compound, system, functional, shortest N-Ru bond length between adsorbate and surface [Å]
N₂ on an otherwise clean Ru(0001) surface, "adsorbed without dissociation, 0.99/nm²", vdW-DF2, 2.05